[transition-state theory on HSE06-D3(BJ)//r²SCAN+rVV10] amorphous Si3N4 with 4.3 NH2 and 4.3 NH per nm², reaction [C2H3O2]* + MoF6 → F* + [C2H3O2]MoF5 at a full inhibitor layer of acetic acid (bound by AcOH + NH2* → C2H3O2* + NH3; 4.3 per nm²), 1.16 nm² cell, gas at 10 Pa (remark: not checked against measurements; from a constrained structure, not a true saddle; its edge-sharing tetrahedra may be unusually reactive; its electronic state is in doubt; one patch of a glass that a learned potential made; the slab has a lower form; with estimated vibrations): lg(k/s⁻¹) for the reaction starting from the adsorbed state, 400 °C = 3.1
[HSE06 on r²SCAN geometries (VASP)] silicon carbide in P6_3mc, scandium substituting for silicon at a double Shockley-type stacking fault on (0001), (6,2) in Zhdanov notation,, 4H, Zhdanov indices toward the Si-face, defect charge -1, vs. its bulk cubic site on the low-energy side of the polar SF (remark: not checked against measurements; uncertain by about 0.01 eV from the potential step across the fault): site energy E_site in cubic (ABC) stacking at a distance of 0.9 Å from the central plane of the fault in the anion-face direction = 0.423 eV, E_site at d = 1.6 Å from the fault center (cation-face side, cubic layer) = 0.355 eV, E_site at d = 4.1 Å from the fault center (cation-face side, cubic layer) = 0.264 eV
[RPBE on PBEsol geometries] iridium in Fm-3m, substitutional Zn on the Ir site at the 1/2⟨110⟩ 60° dislocation, b = 1/2⟨110⟩, line direction ⟨110⟩, slip plane (111), defect spacing of 8.1 Å along the line (remark: the same calculation in r2SCAN missed its lab check in other metals): defect–dislocation binding energy, positive for attraction = 0.53 eV
[harmonic transition-state theory on optB88-vdW//rev-vdW-DF2] RhO(CH2CHCH2)(ads) → RhO(ads) + CH2CHCH2(ads) on Rh(111) (remark: the same calculation in rev-vdW-DF2 missed its lab check on barriers): log10 kf(200 °C) in s⁻¹ = 6.0, log10 kf(300 °C) in s⁻¹ = 7.1, log10 kf(400 °C) in s⁻¹ = 7.9, log10 of the reverse rate coefficient in s⁻¹ per surface site at 300 °C, for unit coverages of the reacting species = 10.7
[harmonic transition-state theory on rev-vdW-DF2] the reaction SiCl* + H* → HCl* + Si* on Si-terminated TiSi(210) (axes b < c < a) (remark: this method missed its lab check on barriers; only an estimate, as no saddle converged): log10(kf/s⁻¹) at 200 °C, per site at unit coverages = -2.4, log10(kf/s⁻¹) at 300 °C, per site at unit coverages = 0.3, log10(kf/s⁻¹) at 400 °C, per site at unit coverages = 2.2, log10 of the reverse rate coefficient in s⁻¹ per surface site at 300 °C, for unit coverages of the reacting species = 7.8
[harmonic transition-state theory on rev-vdW-DF2] CCCHO(ads) → HCO(ads) + C2(ads) on Mo(110) (remark: this method missed its lab check on barriers): log10 kf(200 °C) in s⁻¹ = 5.1, log10 kf(300 °C) in s⁻¹ = 6.6, log10 kf(400 °C) in s⁻¹ = 7.7, log10 of the reverse rate coefficient in s⁻¹ per surface site at 300 °C, for unit coverages of the reacting species = 1.7
[r²SCAN-D4/SMD//B3LYP-D4] rupture of the Si–Ge bond of Si(GeH3)(OH)2-GeH3 (a molecular model of SiGe) on water attack assisted by 1,2-diaminoethane in aqueous medium, 3 additional explicit water molecules, 1 M etchant, associative mechanism (remark: this method missed its lab check; the change with temperature is unreliable; ωB97M-V's barriers for Ge and SiGe are far above those from measured etch rates): log10(k_Eyring/s⁻¹) per bond at 80 °C with 1 mol/L etchant = 6.9
[rev-vdW-DF2//r²SCAN+rVV10] clean W(110), reaction HfCl4 → HfCl3* + Cl* at a full inhibitor layer of benzenethiol (bound by PhSH → C6H5* + S* + ½ H2; 2.0 per nm²), less one molecule per cell,, supercell area of 1.48 nm² (remark: not checked against measurements): TS energy relative to separated reactants = -2.17 eV, ΔE‡ (from the adsorbed state) = 0.20 eV, shift of the transition-state energy by the inhibitor, inhibited less uninhibited surface, each at its best site = 0.45 eV, ΔE_rxn (separated reactants → adsorbed products) = -2.68 eV
[r²SCAN + Kubo-Greenwood on PBEsol geometries] Al3Sc in Pm-3m, randomly placed Sc atoms on Al sites, 12.0 per 100 lattice sites, or 16% of the Al sites, atoms at rest, averaged over directions (remark: not checked against measurements): electrical resistivity in the T → 0 limit = 121 uOhm cm, residual resistivity per unit defect concentration = 10 μΩ cm per % of sites
[PBE0-D3(BJ)/SMD//B3LYP-D4] the aqueous cleavage of the Si-H bond of SiH(SiH3)2-H (a cluster model of silicon) by water, 3 further explicit waters, in pure water, associative path (remark: this method missed its lab check): G(reactant complex) − G(separated reactants) at 25 °C = 22.3 kJ/mol, Gibbs free energy change for forming the intermediate adduct from the separated reactants at 25 °C = 114.3 kJ/mol, relative Gibbs free energy of transition state 2 at 25 °C (Si–H bond cleavage plus 2 H transfers, separated reactants = 0) = 118.0 kJ/mol, Gibbs free energy of the product complex relative to the separated reactants at 25 °C = -18.5 kJ/mol
[HSE06 hybrid DFT] interstitial Cl in a stack of amorphous Al2O3 between Mo(110) electrodes, 2.6 Å from the electrode's outer plane at interface 1, 8.9×10¹³ per cm² (remark: one site in one model; only its sign was checked against measurements): electron barrier shift (positive for an increase in effective work function) = 0.21 eV
[RPBE] interstitial N at the coincidence interface of C54 TiSi2(001) with Si-terminated 3C-SiC(111), 1 solute atom/0.59 nm², supercell matching 3:7 surface cells, rotation θ = 10.7°, ε(SiC) = 1.6%, 1%, with a < b < c (remark: the same calculation in r2SCAN missed its lab check; an idealized interface, with no sites tried inside the SiC; includes a transfer of charge that parted faces wouldn't have): change in ideal work of separation per segregant atom, Rice-Wang thermodynamic model, segregant on the SiC fracture surface (negative if embrittling) = 0.46 eV
[ωB97M-V/SMD//B3LYP-D4] aqueous-phase scission of the silicon–oxygen bond in SiF3-OSi(OSiH3)3 (a molecular model for SiO2) by H3PO4, 3 additional explicit water molecules, 1 M etchant, associative mechanism (remark: this method missed its lab check; in ωB97M-V/SMD it lies below a neighboring minimum, so is no barrier from that side): first transition-state free energy referenced to the reactants at infinite separation (silicon–oxygen bond formation, 25 °C) = 18.0 kJ/mol, G_rel of the 2nd TS (H transfer, 25 °C, reference: reactants at infinite separation) = 34.2 kJ/mol
[r²SCAN + T-matrix and Boltzmann transport] α-beryllium oxide, N on the O site (NO), uncharged, 1 unpaired spin per defect, 1×10^20 defects per cm³, mean over directions (remark: this method missed its lab check; leaves out scattering by the defect's spin or reorientation): LTC at room temperature with the defect modelled solely by its mass difference ΔM = 349 W m⁻¹ K⁻¹, κL (300 K, defect IFC perturbation only) = 203 W m⁻¹ K⁻¹
[HSE06 hybrid DFT] C vacancy near the SiO2/4H-SiC interface, with SiO2 on both polar faces, distance 0.6 Å into the 4H-SiC layer from interface 2, 4H-SiC C-face (000-1) / SiO2, site with 4 bonds to Si (remark: one site in one model; the defect moves or rebonds away from this site; this method missed its lab check): fixed-geometry +2 → +1 level above the valence-band edge of 4H-SiC = 2.63 eV, lattice relaxation energy following the vertical +2 → +1 transition = 1.22 eV, fixed-geometry +1 → +2 level above the valence-band edge of 4H-SiC = 0.30 eV, lattice relaxation energy following the vertical +1 → +2 transition = 1.12 eV, 1D configuration coordinate offset ΔQ, charge states +2/+1 = 3.2 amu^½ Å
[ωB97M-V//ωB97X-D3(BJ)] gaseous GeCl3(NHMe), name: trichloro(methylamino)germane: ΔE for cation relaxation from the neutral equilibrium structure = -0.75 eV